Calculated properties

| crystal | symmetry | method | result |
|---|---|---|---|
| SrCuPF | #129 | r2SCAN | spin polarisation of the current, negative for the minority spin 0.0 %; lowest plasma frequency of any direction 0.29 eV; highest plasma frequency of any direction 4.36 eV; resistivity times mean free path 20.0 10⁻¹⁶ Ω m²; resistivity times mean free path, along the best axis 13.4 10⁻¹⁶ Ω m²; root-mean-square Fermi velocity 5.09 10⁵ m/s |
| Zr3Ga | #194 | r2SCAN | spin polarisation of the current, negative for the minority spin 0.0 %; lowest plasma frequency of any direction 2.15 eV; highest plasma frequency of any direction 3.37 eV; resistivity times mean free path 24.1 10⁻¹⁶ Ω m²; resistivity times mean free path, along the best axis 18.1 10⁻¹⁶ Ω m²; resistivity times mean free path, along the worst axis 29.0 10⁻¹⁶ Ω m² |
| Ir6Sn5B2 | #189 | r2SCAN+rVV10 | spin polarisation of the current, negative for the minority spin 0.0 %; root-mean-square Fermi velocity 5.76 10⁵ m/s; lowest plasma frequency of any direction 2.89 eV; resistivity times mean free path 29.5 10⁻¹⁶ Ω m²; resistivity times mean free path, along the best axis 20.8 10⁻¹⁶ Ω m²; resistivity times mean free path, along the worst axis 37.2 10⁻¹⁶ Ω m² |
| ZrRhPb | #189 | r2SCAN+rVV10 | spin polarisation of the current, negative for the minority spin 0.0 %; root-mean-square Fermi velocity 4.25 10⁵ m/s; lowest plasma frequency of any direction 0.96 eV; resistivity times mean free path 30.4 10⁻¹⁶ Ω m²; resistivity times mean free path, along the best axis 11.3 10⁻¹⁶ Ω m²; resistivity times mean free path, along the worst axis 193.7 10⁻¹⁶ Ω m² |
| La6B2N7 | #12 | r2SCAN+rVV10 | spin polarisation of the current, negative for the minority spin 0.0 %; root-mean-square Fermi velocity 3.99 10⁵ m/s; lowest plasma frequency of any direction 0.59 eV; resistivity times mean free path 92.0 10⁻¹⁶ Ω m²; resistivity times mean free path, along the best axis 40.3 10⁻¹⁶ Ω m²; resistivity times mean free path, along the worst axis 466.4 10⁻¹⁶ Ω m² |
| ordered Ba0.5Sr0.5Pt | #187 | r2SCAN+rVV10 | spin polarisation of the current, negative for the minority spin 0.0 %; root-mean-square Fermi velocity 3.84 10⁵ m/s; lowest plasma frequency of any direction 1.49 eV; resistivity times mean free path 81.8 10⁻¹⁶ Ω m²; resistivity times mean free path, along the best axis 65.1 10⁻¹⁶ Ω m²; resistivity times mean free path, along the worst axis 93.8 10⁻¹⁶ Ω m² |
| InNbS2 | #187 | r2SCAN | spin polarisation of the current, negative for the minority spin 0.0 %; lowest plasma frequency of any direction 2.61 eV; highest plasma frequency of any direction 3.45 eV; resistivity times mean free path 25.7 10⁻¹⁶ Ω m²; resistivity times mean free path, along the best axis 22.5 10⁻¹⁶ Ω m²; resistivity times mean free path, along the worst axis 35.9 10⁻¹⁶ Ω m² |
| La3ThPt3 | #167 | r2SCAN | spin polarisation of the current, negative for the minority spin 0.0 %; lowest plasma frequency of any direction 2.11 eV; highest plasma frequency of any direction 2.23 eV; resistivity times mean free path 27.1 10⁻¹⁶ Ω m²; resistivity times mean free path, along the best axis 24.8 10⁻¹⁶ Ω m²; resistivity times mean free path, along the worst axis 28.4 10⁻¹⁶ Ω m² |
| NaIrO3 | #221 | r2SCAN | spin polarisation of the current, negative for the minority spin -62 %; lowest plasma frequency of any direction 4.49 eV; highest plasma frequency of any direction 4.49 eV; resistivity times mean free path 13.3 10⁻¹⁶ Ω m²; resistivity times mean free path, along the best axis 13.3 10⁻¹⁶ Ω m²; resistivity times mean free path, along the worst axis 13.3 10⁻¹⁶ Ω m² |
| Ti3Se3S | #176 | r2SCAN | spin polarisation of the current, negative for the minority spin 0.0 %; lowest plasma frequency of any direction 1.52 eV; highest plasma frequency of any direction 1.82 eV; resistivity times mean free path 50.9 10⁻¹⁶ Ω m²; resistivity times mean free path, along the best axis 45.9 10⁻¹⁶ Ω m²; resistivity times mean free path, along the worst axis 65.2 10⁻¹⁶ Ω m² |
| PdPt2In2Sn | #65 | r2SCAN+rVV10 | spin polarisation of the current, negative for the minority spin 0.0 %; root-mean-square Fermi velocity 6.88 10⁵ m/s; lowest plasma frequency of any direction 3.72 eV; resistivity times mean free path 12.7 10⁻¹⁶ Ω m²; resistivity times mean free path, along the best axis 7.5 10⁻¹⁶ Ω m²; resistivity times mean free path, along the worst axis 23.3 10⁻¹⁶ Ω m² |
| YCrB4 | #65 | r2SCAN | spin polarisation of the current, negative for the minority spin 0.0 %; lowest plasma frequency of any direction 0.44 eV; highest plasma frequency of any direction 0.74 eV; resistivity times mean free path 307.3 10⁻¹⁶ Ω m²; resistivity times mean free path, along the best axis 223.7 10⁻¹⁶ Ω m²; resistivity times mean free path, along the worst axis 487.3 10⁻¹⁶ Ω m² |
| BaNiP2 | Cmcm | r2SCAN | spin polarisation of the current, negative for the minority spin 0.0 %; lowest plasma frequency of any direction 0.25 eV; highest plasma frequency of any direction 0.45 eV; resistivity times mean free path 817.5 10⁻¹⁶ Ω m²; resistivity times mean free path, along the best axis 515.3 10⁻¹⁶ Ω m²; root-mean-square Fermi velocity 1.76 10⁵ m/s |
| Y2WRuB4 | P21/m | r2SCAN | spin polarisation of the current, negative for the minority spin 0.0 %; lowest plasma frequency of any direction 1.34 eV; highest plasma frequency of any direction 2.16 eV; resistivity times mean free path 39.8 10⁻¹⁶ Ω m²; resistivity times mean free path, along the best axis 28.9 10⁻¹⁶ Ω m²; resistivity times mean free path, along the worst axis 68.3 10⁻¹⁶ Ω m² |
| La3Ir2C2I2 | #71 | r2SCAN+rVV10 | spin polarisation of the current, negative for the minority spin 0.0 %; root-mean-square Fermi velocity 6.47 10⁵ m/s; lowest plasma frequency of any direction 0.76 eV; resistivity times mean free path 22.1 10⁻¹⁶ Ω m²; resistivity times mean free path, along the best axis 9.6 10⁻¹⁶ Ω m²; resistivity times mean free path, along the worst axis 296.1 10⁻¹⁶ Ω m² |
| Ti2V2AlC2N | #194 | r2SCAN | spin polarisation of the current, negative for the minority spin 0.0 %; lowest plasma frequency of any direction 1.10 eV; highest plasma frequency of any direction 1.31 eV; resistivity times mean free path 62.6 10⁻¹⁶ Ω m²; resistivity times mean free path, along the best axis 54.5 10⁻¹⁶ Ω m²; resistivity times mean free path, along the worst axis 89.6 10⁻¹⁶ Ω m² |